DFT results

When an O atom (neighbours Ga at 1.81 Å (which has 4 O), Zn at 1.86 Å (3 O), Ga at 1.99 Å (3 O); 2.67 Å from the defect) at an O vacancy holding two H (charge 0; as two H on metals; the missing O was bonded to 1 Ga and 2 Zn; nearest metals Ga at 1.8 Å, Zn at 2.0 Å, Zn at 2.8 Å, In at 2.9 Å and Ga at 3.7 Å) in amorphous InGaZnO4 with a low mass density of 4.75 g cm⁻³ is calculated with LAK ΔSCF on r2SCAN geometries (remark: not checked against measurements; a learned potential made the glass), the O 1s core-level shift (CLS) from the mean O binding energy in the pristine film is 0.60 eV. We ran transition-state theory with Eckart tunneling on CCSD(T)//ωB97X-D3(BJ) on the bimolecular gas-phase exchange AlH(CH3)2 + SiH2Cl2 → AlH2(CH3) + SiHCl2CH3 (remark: not checked against measurements) and found that its log10 k at 100 °C (high-pressure limit, k in cm³ molecule⁻¹ s⁻¹) is -26.1, its log10 k at 200 °C (high-pressure limit, k in cm³ molecule⁻¹ s⁻¹) is -23.9, its log10 k at 300 °C (high-pressure limit, k in cm³ molecule⁻¹ s⁻¹) is -22.4 and its log10 k at 400 °C (high-pressure limit, k in cm³ molecule⁻¹ s⁻¹) is -21.3.